Calculated properties

With HSE06 hybrid DFT, we obtain for W4Ag (space group I4/mmm, #139) a density of electronic states g(E) within roughly 0.2 eV on either side of the Fermi level of 0.650 states/eV per atom.
Calculations on Co3PtMn4 (space group Im-3m, #229) with DFT-LDA yield a density of electronic states g(E) within roughly 0.2 eV on either side of the Fermi level of 0.789 states/eV per atom, a spin polarization near the Fermi level of 63.50 % and a largest atomic spin magnetic moment of 2.866 μ_B.